DFT results

formula & method & field gradient Vzz (Cr) [×10²¹ V/m²] & field gradient's asymmetry (Cr) & quadrupole coupling size (Cr) [MHz] & highest NQR line (Cr) [MHz] & field gradient Vzz (S) [×10²¹ V/m²] & field gradient's asymmetry (S) \\
\hline
1T-chromium disulfide & r²SCAN+rVV10 & -1.27 & 0.00 & 4.61 & 2.30 & -1.30 & 0.00 \\